First-principles data

Within PET-MAD-S 1.6 (machine-learned potential), intermetallic CaHfGa in P4/nmm, No. 129 is found to have an E_f of -0.4 eV/atom.

rubidium potassium thallium bromide (RbK2TlBr4) in P2/m, No. 10 was studied in DFT (PBEsol), where its E_f equals -1.6 eV/atom.

yttrium thallium bismuth sulfide (YTl2BiS4) in P2/m, No. 10 was studied in SevenNet-0 (machine-learned potential), where its E_f equals -1.0 eV/atom.

Within vdW-DF2, ZrMoS4 in Pmmn (remark: doubtful: it includes the strain energy of another functional's geometry) is found to have an E_f of -1.2 eV/atom.

TiPdPb in F-43m was studied in r2SCAN meta-GGA, where its E_f equals -0.4 eV/atom.

indium gallium aluminum nitride (InGaAl2N4) in Cm, No. 8 was studied in vdW-DF-C09 (remark: doubtful: it includes the strain energy of another functional's geometry), where its E_f equals -1.0 eV/atom.

GeTe2 in Pbcn was studied in HSE06 hybrid DFT, where its E_f equals 0.1 eV/atom.

Within DFT (PBEsol), K3VO4 in Imm2 is found to have an E_f of -2.1 eV/atom.